Calculated properties

We ran LDA on a bilayer of α-In2Se3-type In2S3 (fourfold side up) on α-In2Se3-type In2S3 (fourfold side down) in AbBcA AcBbA stacking (under a vertical pressure of 2 GPa, sites lettered from the bottom, anions in capitals) (remark: not checked against measurements; a layer's own planes slip at some shifts, so it may keep its form only by symmetry) and found that its energy (enthalpy) relative to AbBcA BaCcB stacking is 216.15 meV per unit cell and its interlayer gap Δz between the interfacial atomic planes is 3.316 Å.